Calculated properties

* FeCo4Ga3 in Pmmm, #47: DFT (r2SCAN) (remark: doubtful) density 8.904 g/cm³, mean distance to the nearest neighbour 2.460 Å, lattice constant a 2.899 Å, lattice constant b 4.018 Å, lattice constant c 8.017 Å, mean distance from the Fe site to its 8 nearest neighbours 2.472 Å
* Al7P2N3Sb2 in Cm, #8: DFT (r2SCAN) density 3.746 g/cm³, mean distance to the nearest neighbour 2.095 Å, lattice constant a 26.35 Å, lattice constant b 3.534 Å, lattice constant c 5.207 Å, β of the conventional cell 101.2 °